Be6Hg2MgZn3Te12 (Cm, #8) by HSEsol (remark: doubtful: it includes the strain energy of another functional's geometry) → alloy formation enthalpy from the P3m1 parent compounds Be3HgZn2Te6 and Be3HgMg2Te6 2.399 meV/atom